Computed values

With rev-vdW-DF2//r2SCAN+rVV10, we obtain for the etch step (*O)HfF3 + HCl(g) → *OH + HfClF3(g) (HCl breaking the last Hf-O back bond; once the site has reacted with 2 HF; Hf in place of the reacting Si atom; the site also has a dative bond to *OH) on α-cristobalite SiO2(101) surface with 4.9 single silanols/nm² (in-plane cell area of 1.63 nm²) (remark: r2SCAN+rVV10 missed its lab check on barriers; a higher saddle may lie on the way; the products lie above the transition state; the reference surface relaxed to a lower form; the saddle covers only a later part of the step) an E_a (from the adsorbed state) of 0.56 eV, a transition-state energy relative to the separated reactants of 0.26 eV and an overall energy barrier (largest increase from any state to a subsequent one, including desorption) of 1.26 eV.

Calculations on the etch step (*Si)2(*SiH)SiH + H2O(g) + H2O(g) → (*Si)2(*SiH)Si(OH) + H2(g) + H2O(g) (H2O replacing H, with a second H2O as the proton's relay) on Si(100)(2×1)-H, one H atop each dimer atom (cell area 1.18 nm²) with ωB97M-V//r2SCAN+rVV10 (remark: r2SCAN+rVV10 missed its lab check on barriers) yield an E_a from the adsorbed state of 1.57 eV, a transition-state energy relative to the separated reactants of 0.89 eV, a backward barrier from the adsorbed product state of 1.94 eV and an overall barrier including desorption (largest rise from any state to a later one) of 1.57 eV.